B3-type AlN with cation-site occupancies of 16.7% Ca and 16.7% Sn, fully relaxed, single Al32Ca8Sn8N48 SQS | r2SCAN (remark: not checked against measurements) | a 4.603 Å
shorted metal-ferroelectric-metal structure of Pca2_1 HfO2(111) with Ru(0001) as top and bottom electrodes, 6 cation planes thick, hcp Ru strained to fit the film, abrupt single-domain model, polarization counted from cubic fluorite, with 1/2 F added for each outermost cation at its top interface, polarized toward the top interface | r2SCAN+rVV10 (remark: the same calculation in HSE06 missed its lab check) | electron barrier Φe at the interface with negative bound polarization charge 2.18 eV | Schottky barrier for electrons ΦBn (P toward the contact) 2.26 eV | p-type Schottky barrier with polarisation pointing away from the interface 2.83 eV | φBp at the interface where P points from the film into the electrode 2.75 eV
β-silicon carbide, C-site Ti (Ti_{C}), q = +2, off-site relaxation to a geometry resembling Ti_i + neighboring vacancy | r2SCAN + T-matrix (remark: not checked against measurements; the defect's scattering is probably a little low; a charged defect's resonance can depend on the cell's size) | lowest phonon scattering resonance frequency (sharp or broad) from phase-shift analysis 5.6 THz
a-In-Al-O (In:Al = 2:1) containing an H_i defect, q = -1, O–H group with O–In = 2.15, 2.16 Å and H···O = 1.69 Å to the next O | r2SCAN (remark: a learned potential made the glass; this method's wavenumbers just missed their lab check) | harmonic O–H bond-stretching wavenumber 3398 cm-1 | O–H bond distance 0.977 Å | Bader charge of H 0.59 e
glassy HfAl2O5, reaction Al-O + H2 → Al-H + H-O of one molecule with one Al-O bond, one typical bond, r = 1.82 Å, θ(Al–O–Al) = 98°/132° to it, nearest neighbors of attacked Al: 5 O, of leaving O: 3 Al | PBE0-D3(BJ) on r2SCAN+rVV10 geometries (remark: not checked against measurements; a learned potential made the glass; other bonds change too; the search is unsure in glasses with a metal) | E(pre-reaction complex) − E(empty glass) − E(free molecule) 1.00 eV
transition state of the gas-phase oxidative addition IrCp + CH4 → IrH(CH3)Cp, reaction step 2 of 2 on the singlet potential energy surface | ωB97X-D3(BJ) | length of the C–H bond that is cleaved in the reaction 1.22 Å | Mayer bond order for the carbon–hydrogen bond that undergoes cleavage in the reaction 0.68 | separation of the iridium and carbon atoms between which the reaction forms a bond 2.11 Å | MBO of the Ir–C bond that forms in the reaction 0.56 | separation of the iridium and hydrogen atoms between which the reaction forms a bond 1.77 Å | MBO of the Ir–H bond that forms in the reaction 0.35
Cl on O's site in amorphous In-Ga oxide (In:Ga = 3:1), at an O site originally bonded to In at 2.15 Å, In at 2.16 Å, In at 2.17 Å, In at 2.21 Å | HSE06 (relaxed in HSE06) (remark: a learned potential made the glass; not checked against measurements; one site in one model; includes a lasting rearrangement of the glass) | ΔE for filling V_O with ½Cl2 (q = 0 → +1, EF = E_CBM, negative if favorable) -2.15 eV
wurtzite ZnO with Li on 16.7% of the cation sites and Ga on 16.7% of the cation sites, stress-free, one quasi-random Zn32Li8Ga8O48 cell | HSE06 (remark: not checked against measurements) | longitudinal bulk acoustic wave velocity along the c axis, open circuit 6.07 km/s
SiBr2N(CH3)2 on a tetragonal MoSi2(110) surface terminated by both Mo and Si atoms | rev-vdW-DF2 (remark: this method missed its lab check; some starts fell apart, so it may be short-lived) | formation energy w.r.t. CH4(g), NH3(g), SiH4(g), HBr(g) and H2(g) -2.04 eV
reaction Ir(MeCp)* + H* → Ir* + MeCpH* on Ir(100), MeCpH: 1-methylcyclopentadiene | harmonic transition-state theory on optB88-vdW//rev-vdW-DF2 (remark: the same calculation in rev-vdW-DF2 missed its lab check on barriers; only an estimate, as no saddle converged) | log10 of the forward rate constant in s⁻¹ at 200 °C, per site at unit coverages -9.3 | log10 of the forward rate constant in s⁻¹ at 300 °C, per site at unit coverages -5.5 | log10 of the forward rate constant in s⁻¹ at 400 °C, per site at unit coverages -2.9 | log10 of the backward rate constant in site⁻¹ s⁻¹ at 300 °C and unit coverages 2.1
zinc-blende ZnSe [F-43m], interstitial Se, in its lowest form at each charge | r2SCAN (remark: not checked against measurements) | charge-state transition level (+/0) referenced to the VBM 0.14 eV | shift per unit pressure of the (+1/0) defect level measured from the valence band edge, ET − EV -23 meV/GPa | d(EC − ET)/dp, +1/0 level 88 meV/GPa
[Sr(NO3)(OH)(H2O)6] in water, distorted dodecahedral, singlet, ligand bound by 1 O; ligand, in any protonation state: nitrate | B3LYP-D4/C-PCM with no outer waters | highest normal-mode frequency (harmonic) 3843 cm-1